Calculated properties

stannite Cu2CdGeSe4, [110] axis strained uniaxially by -1.2% / r2SCAN meta-GGA / volume 23.0 Å³ per atom
TiPt2Al (P4/mmm), -3% biaxial strain in the (001) plane / vdW-DF3-opt2 / calculated band gap 0.00 eV